HSEsol run on tetragonal YLuBi2 in P4/mmm, no. 123 finished: DOS within ~0.2 eV of E_F = 0.091 states/eV per atom
DFT (r2SCAN) run on In5N2Sb3 in Imm2, +1.6% uniaxial strain along [010] finished: DOS within ~0.2 eV of E_F = 0.244 states/eV per atom, elastic strain energy = 1.606 meV per atom, uniaxial tensile stress (negative in compression) = 1.486 GPa
DFT (LDA) run on cubic Mo6SnPb in Pm-3, no. 200 finished: DOS within ~0.2 eV of E_F = 0.578 states/eV per atom
DFT (PBEsol) run on tetragonal Hf3ScSb2 in P-4m2, no. 115 finished: DOS within ~0.2 eV of E_F = 0.772 states/eV per atom
LAK run on orthorhombic TiPd3Si5 in Imm2, no. 44 finished: DOS within ~0.2 eV of E_F = 0.318 states/eV per atom
hybrid DFT (HSE06) run on orthorhombic AuIn3Bi3 in Fmm2, no. 42, lattice fixed to that of CuIn3Bi3 finished: DOS within ~0.2 eV of E_F = 0.377 states/eV per atom
OFR2 run on ScNi4Co in F-43m finished: DOS within ~0.2 eV of E_F = 1.192 states/eV per atom, electron spin polarization in an energy window around E_F = -43.74 %, largest atomic spin magnetic moment = 1.745 Bohr magnetons
DFT (r2SCAN) run on orthorhombic Pb2PdO3 in Immm, no. 71 finished: DOS within ~0.2 eV of E_F = 0.101 states/eV per atom
DFT (PBEsol) run on CsTiI3 in P63/mmc, +1% biaxial strain in the (10-10) plane finished: DOS within ~0.2 eV of E_F = 0.833 states/eV per atom, electron spin polarization in an energy window around E_F = 83.40 %, largest atomic spin magnetic moment = 1.055 Bohr magnetons, elastic strain energy = 0.880 meV per atom, avg. in-plane stress (+ = tension) = 0.288 GPa
TM run on tetragonal YTi2N3 in I4/mmm, no. 139, (001) biaxial strain, ε = -1% (remark: doubtful: the average over energy may be far from the value at the Fermi level itself, and can even change the other way) finished: DOS within ~0.2 eV of E_F = 0.395 states/eV per atom
v2-sregTM run on hexagonal Ta2N in P-31m, no. 162, (0001) biaxial strain, ε = -1.5% finished: DOS within ~0.2 eV of E_F = 0.341 states/eV per atom
MS0 run on monoclinic Ti5Mg2 in C2/m, no. 12, uniaxially strained by +2.25% along [010], zero transverse strain finished: DOS within ~0.2 eV of E_F = 1.271 states/eV per atom
DFT (LDA) run on hexagonal SrPdGa in P-62m, no. 189 finished: DOS within ~0.2 eV of E_F = 0.545 states/eV per atom
LAK run on tetragonal Ta2Ga in I4/mmm, no. 139 finished: DOS within ~0.2 eV of E_F = 0.872 states/eV per atom, mean magnitude of the group velocity on the Fermi surface = 3.052 10⁵ m/s
DFT (PBEsol) run on MnGe2 in I4/mmm finished: DOS within ~0.2 eV of E_F = 0.411 states/eV per atom, mean magnitude of the group velocity on the Fermi surface = 3.636 10⁵ m/s, electron spin polarization in an energy window around E_F = 66.60 %, polycrystalline shear modulus in the Voigt-Reuss-Hill approximation = 91.31 GPa, Young's modulus (Voigt–Reuss–Hill average) = 227.8 GPa, single-crystal elastic constant C11 = 238.6 GPa
mTASK run on Y2Ir6B in Fm-3m finished: DOS within ~0.2 eV of E_F = 0.395 states/eV per atom
rMS-RPBEl run on LuN2 in Fm-3m finished: DOS within ~0.2 eV of E_F = 1.247 states/eV per atom, mean magnitude of the group velocity on the Fermi surface = 3.500 10⁵ m/s
r2SCAN+rVV10 run on rhombohedral W2CoIrSi2 in R-3m, no. 166 finished: DOS within ~0.2 eV of E_F = 0.583 states/eV per atom
hybrid DFT (HSE06) run on tetragonal MgPd5Sn in P4/mmm, no. 123 finished: DOS within ~0.2 eV of E_F = 0.365 states/eV per atom, polycrystalline shear modulus in the Voigt-Reuss-Hill approximation = 44.98 GPa, Young's modulus (Voigt–Reuss–Hill average) = 121.0 GPa, single-crystal elastic constant C11 = 170.3 GPa, single-crystal elastic constant C12 = 100.2 GPa, single-crystal elastic constant C13 = 116.9 GPa
DFT (r2SCAN) run on gamma′-TiCo3, uniaxially strained by +2.4% along [111] (remark: doubtful) finished: DOS within ~0.2 eV of E_F = 0.821 states/eV per atom, mean magnitude of the group velocity on the Fermi surface = 2.789 10⁵ m/s, electron spin polarization in an energy window around E_F = -92.79 %, largest atomic spin magnetic moment = 1.304 Bohr magnetons, elastic strain energy = 6.819 meV per atom, uniaxial tensile stress (negative in compression) = 7.769 GPa
SCAN run on hexagonal BaSi2 in P6/mmm, no. 191 finished: DOS within ~0.2 eV of E_F = 0.566 states/eV per atom, mean magnitude of the group velocity on the Fermi surface = 5.887 10⁵ m/s
DFT (PBEsol) run on hexagonal UAs in P63/mmc, no. 194, from an initial WZ structure finished: DOS within ~0.2 eV of E_F = 3.144 states/eV per atom, mean magnitude of the group velocity on the Fermi surface = 0.716 10⁵ m/s, electron spin polarization in an energy window around E_F = 89.20 %, largest atomic spin magnetic moment = 2.204 Bohr magnetons, energy relative to the Pm-3m phase = 448.1 meV per atom [lab value: UAs (Fm-3m): ordered moment 2.2 μB (for U)]
OFR2 run on orthorhombic CaCuO2 in Cmmm, no. 65, (010) biaxial strain, ε = +1.5% finished: DOS within ~0.2 eV of E_F = 0.271 states/eV per atom
GAM run on tetragonal FeNiAl2 in P4/mmm, no. 123 finished: DOS within ~0.2 eV of E_F = 0.591 states/eV per atom, mean magnitude of the group velocity on the Fermi surface = 2.890 10⁵ m/s
hybrid DFT (HSE06) run on rhombohedral Sc4Co2NiZn in R-3m, no. 166, uniaxially strained by +4.5% along [1-100] finished: DOS within ~0.2 eV of E_F = 0.516 states/eV per atom, elastic strain energy = 13.50 meV per atom, uniaxial tensile stress (negative in compression) = 5.795 GPa
DFT (LDA) run on monoclinic PdCoNiAuIn6 in Pm, no. 6, (001) biaxial strain, ε = +1.5% finished: DOS within ~0.2 eV of E_F = 0.367 states/eV per atom
r2SCAN+rVV10 run on TaNb4N5 in R-3m, at 6 GPa finished: DOS within ~0.2 eV of E_F = 0.444 states/eV per atom
DFT (LDA) run on Hf2V3Fe in R-3m finished: DOS within ~0.2 eV of E_F = 0.940 states/eV per atom
AM05 run on Ni5In3 in Cmmm finished: DOS within ~0.2 eV of E_F = 0.592 states/eV per atom
DFT (r2SCAN) run on rhombohedral Cr3Mo3Ge2 in R32, no. 155 finished: DOS within ~0.2 eV of E_F = 0.616 states/eV per atom
optB88-vdW run on tetragonal Nb2Fe2In in P4/mbm, no. 127 finished: DOS within ~0.2 eV of E_F = 0.834 states/eV per atom
optB86b-vdW run on hexagonal W2TiTe6 in P-6m2, no. 187 finished: DOS within ~0.2 eV of E_F = 0.252 states/eV per atom